Computed values

Calculations on a H interstitial defect (H$_{\mathrm{i}}$) in skutterudite CoAs$_3$ with HSE06 yield an E(0/-1) - E$_{VBM}$ of 0.56 eV and an E$_{CBM}$ - E(0/-1) of 0.05 eV. With r2SCAN with HSE06 band edges, we obtain for substitutional F on the S site (F$_{\mathrm{S}}$) in Y$_3$ONS$_2$ (No. 12) (Wyckoff position 4i (0.22, 0, 0.15)) (remark: further charges may be stable) an E(+1/0) - E$_{VBM}$ of 3.16 eV. With HSE06, we obtain for an oxygen divacancy (V$_{\mathrm{O}}$–V$_{\mathrm{O}}$) in quartz-type GeO$_2$ an E(0/-1) - E$_{VBM}$ of 5.26 eV, an E$_{CBM}$ - E(0/-1) of 0.29 eV, an E(-1/-2) - E$_{VBM}$ of 5.48 eV and an E$_{CBM}$ - E(-1/-2) of 0.07 eV. Calculations on a Te-site vacancy (V$_{\mathrm{Te}}$) in Ba$_2$CaTeO$_6$ (No. 225) with HSE06 yield an E(-4/-6) - E$_{VBM}$ of 3.45 eV and an E$_{CBM}$ - E(-4/-6) of 1.77 eV. Calculations on an O self-interstitial (O$_{\mathrm{i}}$) in two-layer pseudowollastonite (CaSiO$_3$) with r2SCAN with HSE06 band edges yield an E(+2/+1) - E$_{VBM}$ of 0.42 eV. Calculations on N on O's site next to Sr on La's site in rhombohedral LaAlO3 (R-3c) with HSE06 (remark: N_O–Sr_La(+6) may not be converged; N_O–Sr_La(+5) may not be converged) yield an E(+6/+5) - E$_{VBM}$ of 0.02 eV and an E$_{CBM}$ - E(+6/+5) of 5.44 eV. With r2SCAN with HSE06 band edges, we obtain for substitutional Cu on the Zr site (Cu$_{\mathrm{Zr}}$) in polar orthorhombic ZrO$_2$ (remark: further charges may be stable) an E(-2/-3) - E$_{VBM}$ of 3.69 eV. With HSE06, we obtain for substitutional terbium on the germanium site in Ge3TeSe2 (P3m1, no. 156) (site 1a at 0 0 0) (remark: further charges may be stable; 4f levels left out) an E(+1/-1) - E$_{VBM}$ of 0.62 eV and an E$_{CBM}$ - E(+1/-1) of 0.07 eV. Calculations on interstitial O in CaBi2O4 (C2/c) with r2SCAN with HSE06 band edges yield an E(0/-1) - E$_{VBM}$ of 1.80 eV and an E$_{CBM}$ - E(0/-1) of 1.87 eV. Calculations on W on Ta's site in Na2Ta4O11 (R-3c) (site 6b at 0 0 0) with r2SCAN with HSE06 band edges yield an E(+1/0) - E$_{VBM}$ of 4.07 eV, an E$_{CBM}$ - E(+1/0) of 0.95 eV, an E(0/-1) - E$_{VBM}$ of 4.28 eV, an E$_{CBM}$ - E(0/-1) of 0.73 eV, an E(-1/-2) - E$_{VBM}$ of 4.58 eV and an E$_{CBM}$ - E(-1/-2) of 0.43 eV. Calculations on a Cu self-interstitial (Cu$_{\mathrm{i}}$) in SrCuAs (No. 194) with DD-RSH-CAM (remark: further charges may be stable) yield an E(+1/-1) - E$_{VBM}$ of 0.34 eV and an E$_{CBM}$ - E(+1/-1) of 0.31 eV. With DD-RSH-CAM, we obtain for substitutional O on the As site (O$_{\mathrm{As}}$) in B$_6$As (No. 166) an E(+1/0) - E$_{VBM}$ of 0.71 eV, an E$_{CBM}$ - E(+1/0) of 2.84 eV, an E(0/-1) - E$_{VBM}$ of 2.36 eV and an E$_{CBM}$ - E(0/-1) of 1.18 eV. Calculations on substitutional N on the S site (N$_{\mathrm{S}}$) in Cu$_2$CdSiSe$_2$S$_2$ (No. 5) with HSE06 (remark: further charges may be stable) yield an E(0/-1) - E$_{VBM}$ of 0.48 eV and an E$_{CBM}$ - E(0/-1) of 1.39 eV. Calculations on substitutional Gd (Gd$_{\mathrm{Si}}$) in diamond cubic Si with r2SCAN with HSE06 band edges (remark: 4f levels left out) yield an E(+1/0) - E$_{VBM}$ of 0.45 eV, an E$_{CBM}$ - E(+1/0) of 0.70 eV, an E(0/-1) - E$_{VBM}$ of 0.71 eV and an E$_{CBM}$ - E(0/-1) of 0.44 eV. With r2SCAN+rVV10 with HSE06 band edges, we obtain for substitutional Gd on the Ag site (Gd$_{\mathrm{Ag}}$) in Ag$_2$In$_2$TeSe$_3$ (No. 5) (remark: further charges may be stable; 4f levels left out) an E(+2/+1) - E$_{VBM}$ of 0.88 eV, an E$_{CBM}$ - E(+2/+1) of 0.05 eV, an E(+1/0) - E$_{VBM}$ of 0.92 eV and an E$_{CBM}$ - E(+1/0) of 0.01 eV. Calculations on an O-site vacancy (V$_{\mathrm{O}}$) in ekanite (Ca$_2$ThSi$_8$O$_{20}$) (Wyckoff site 16k, x = 0.05, y = 0.25, z = 0.37) with r2SCAN with HSE06 band edges (remark: further charges may be stable) yield an E(+2/0) - E$_{VBM}$ of 3.13 eV and an E$_{CBM}$ - E(+2/0) of 3.66 eV.